Calculated properties

rhombohedral KHf4S8 (No. 166)
functional: Ziman's formula (on r²SCAN's electron-phonon coupling, with PBEsol's spin-orbit correction)
phonon-limited TCR at 300 K (r2SCAN, including any SOC correction): 0.374 % per K

Hf2ZnAl3 (R-3m)
functional: Ziman's formula (on r²SCAN's electron-phonon coupling, with PBEsol's spin-orbit correction)
phonon-limited TCR at 300 K (r2SCAN, including any SOC correction): 0.372 % per K

tetragonal Hf8N5 (No. 115)
functional: Ziman's formula (on r²SCAN's electron-phonon coupling, with PBEsol's spin-orbit correction)
phonon-limited TCR at 300 K (r2SCAN, including any SOC correction): 0.403 % per K

NiAuSb2 (P-3m1)
functional: Ziman's formula (on r²SCAN's electron-phonon coupling, with PBEsol's spin-orbit correction)
phonon-limited TCR at 300 K (r2SCAN, including any SOC correction): 0.346 % per K

monoclinic ZrTe3 (No. 11)
functional: Ziman's formula (on r²SCAN's electron-phonon coupling, with PBEsol's spin-orbit correction)
phonon-limited TCR at 300 K (r2SCAN, including any SOC correction): 0.348 % per K

cubic Ti3WC4 (No. 221)
functional: Ziman's formula (on r²SCAN's electron-phonon coupling, with PBEsol's spin-orbit correction)
phonon-limited TCR at 300 K (r2SCAN, including any SOC correction): 0.408 % per K

tetragonal Hf4ZrC4 (No. 87)
functional: Ziman's formula (on r²SCAN's electron-phonon coupling, with PBEsol's spin-orbit correction)
phonon-limited TCR at 300 K (r2SCAN, including any SOC correction): 0.478 % per K

tetragonal Ta4MoC4 (No. 87)
functional: Ziman's formula (on r²SCAN's electron-phonon coupling, with PBEsol's spin-orbit correction)
phonon-limited TCR at 300 K (r2SCAN, including any SOC correction): 0.420 % per K

hexagonal Ti2TaAlC2 (No. 194)
functional: Ziman's formula (on r²SCAN's electron-phonon coupling, with PBEsol's spin-orbit correction)
phonon-limited TCR at 300 K (r2SCAN, including any SOC correction): 0.445 % per K

cubic PaSc3Pd12 (No. 229), spin-orbit: if heavy
functional: Ziman's formula (on r²SCAN's electron-phonon coupling, with PBEsol's spin-orbit correction)
phonon-limited TCR at 300 K (r2SCAN, including any SOC correction): 0.366 % per K

D024 HfPd3 (No. 194)
functional: Ziman's formula (on r²SCAN's electron-phonon coupling, with PBEsol's spin-orbit correction)
phonon-limited TCR at 300 K (r2SCAN, including any SOC correction): 0.356 % per K

hexagonal Sc10Ge3Sb3 (No. 189)
functional: Ziman's formula (on r²SCAN's electron-phonon coupling, with PBEsol's spin-orbit correction)
phonon-limited TCR at 300 K (r2SCAN, including any SOC correction): 0.368 % per K

orthorhombic MgAg6Sn (No. 25), spin-orbit: if heavy
functional: Ziman's formula (on r²SCAN's electron-phonon coupling, with PBEsol's spin-orbit correction)
phonon-limited TCR at 300 K (r2SCAN, including any SOC correction): 0.345 % per K

cubic WTc2Si (No. 225)
functional: Ziman's formula (on r²SCAN's electron-phonon coupling, with PBEsol's spin-orbit correction)
phonon-limited TCR at 300 K (r2SCAN, including any SOC correction): 0.373 % per K

rhombohedral Ta5Ga2C3 (No. 166)
functional: Ziman's formula (on r²SCAN's electron-phonon coupling, with PBEsol's spin-orbit correction)
phonon-limited TCR at 300 K (r2SCAN, including any SOC correction): 0.395 % per K

trigonal MgNi2Sn2 (No. 164), spin-orbit: if heavy
functional: Ziman's formula (on r²SCAN's electron-phonon coupling, with PBEsol's spin-orbit correction)
phonon-limited TCR at 300 K (r2SCAN, including any SOC correction): 0.361 % per K

cubic Li2AuGa (No. 216)
functional: Ziman's formula (on r²SCAN's electron-phonon coupling, with PBEsol's spin-orbit correction)
phonon-limited TCR at 300 K (r2SCAN, including any SOC correction): 0.366 % per K

orthorhombic TaV2C (No. 63)
functional: Ziman's formula (on r²SCAN's electron-phonon coupling, with PBEsol's spin-orbit correction)
phonon-limited TCR at 300 K (r2SCAN, including any SOC correction): 0.428 % per K

tetragonal RhSn2 (No. 140)
functional: Ziman's formula (on r²SCAN's electron-phonon coupling, with PBEsol's spin-orbit correction)
phonon-limited TCR at 300 K (r2SCAN, including any SOC correction): 0.348 % per K

orthorhombic Sr2PdPt2 (No. 71)
functional: Ziman's formula (on r²SCAN's electron-phonon coupling, with PBEsol's spin-orbit correction)
phonon-limited TCR at 300 K (r2SCAN, including any SOC correction): 0.345 % per K

ScPtCu2 (I4/mmm), spin-orbit: if heavy
functional: Ziman's formula (on r²SCAN's electron-phonon coupling, with PBEsol's spin-orbit correction)
phonon-limited TCR at 300 K (r2SCAN, including any SOC correction): 0.361 % per K

HfNb2C2 (Immm)
functional: Ziman's formula (on r²SCAN's electron-phonon coupling, with PBEsol's spin-orbit correction)
phonon-limited TCR at 300 K (r2SCAN, including any SOC correction): 0.439 % per K

orthorhombic TiTa6Mo5 (No. 65)
functional: Ziman's formula (on r²SCAN's electron-phonon coupling, with PBEsol's spin-orbit correction)
phonon-limited TCR at 300 K (r2SCAN, including any SOC correction): 0.366 % per K

rhombohedral HfNbC2 (No. 166)
functional: Ziman's formula (on r²SCAN's electron-phonon coupling, with PBEsol's spin-orbit correction)
phonon-limited TCR at 300 K (r2SCAN, including any SOC correction): 0.445 % per K

TaW (Fd-3m)
functional: Ziman's formula (on r²SCAN's electron-phonon coupling, with PBEsol's spin-orbit correction)
phonon-limited TCR at 300 K (r2SCAN, including any SOC correction): 0.362 % per K

orthorhombic Hf2BN (No. 63)
functional: Ziman's formula (on r²SCAN's electron-phonon coupling, with PBEsol's spin-orbit correction)
phonon-limited TCR at 300 K (r2SCAN, including any SOC correction): 0.419 % per K

hexagonal Sc6OsSb2 (No. 189)
functional: Ziman's formula (on r²SCAN's electron-phonon coupling, with PBEsol's spin-orbit correction)
phonon-limited TCR at 300 K (r2SCAN, including any SOC correction): 0.350 % per K

orthorhombic Hf3BN2 (No. 71)
functional: Ziman's formula (on r²SCAN's electron-phonon coupling, with PBEsol's spin-orbit correction)
phonon-limited TCR at 300 K (r2SCAN, including any SOC correction): 0.457 % per K

cubic Cu3HfTe4 (No. 215)
functional: Ziman's formula (on r²SCAN's electron-phonon coupling, with PBEsol's spin-orbit correction)
phonon-limited TCR at 300 K (r2SCAN, including any SOC correction): 0.348 % per K

La2SbO (P4/nmm)
functional: Ziman's formula (on r²SCAN's electron-phonon coupling, with PBEsol's spin-orbit correction)
phonon-limited TCR at 300 K (r2SCAN, including any SOC correction): 0.363 % per K

orthorhombic HfAu3 (No. 59)
functional: Ziman's formula (on r²SCAN's electron-phonon coupling, with PBEsol's spin-orbit correction)
phonon-limited TCR at 300 K (r2SCAN, including any SOC correction): 0.342 % per K

tetragonal BiZr2O2 (No. 139)
functional: Ziman's formula (on r²SCAN's electron-phonon coupling, with PBEsol's spin-orbit correction)
phonon-limited TCR at 300 K (r2SCAN, including any SOC correction): 0.400 % per K